DFT results

Crystal & Space group & System & Theory & Nearest-neighbour Cd–Se distance, charge state 0 [Å] & off-center displacement of Cd (charge state 0) [Å] & Nearest-neighbour Cd–Se distance, charge state -1 [Å] & off-center displacement of Cd (charge state -1) [Å] \\
\hline
2H-WSe2 & P6_3/mmc & Cd substitutional on W & DFT-HSE06 & 2.68 & 0.17 & 2.67 & 0.11 \\